Computed values

| formula | space group | case | theory | V/N [Å3/atom] |
|---|---|---|---|---|
| titanium tin telluride TiSnTe₄ | #10 | - | r²SCAN+rVV10 | 30.6 |
| Ca1.5Sr2.5IrO6 | R-3c | random alloy | r2SCAN | 14.1 |